Simulation summary

[HSE06] V4WOs (Cmmm): theoretical VBM–CBM gap = 0.0 eV